PbZrO3 [R-3c]; HSE06+BSE; median optical transition energy: 5.952 eV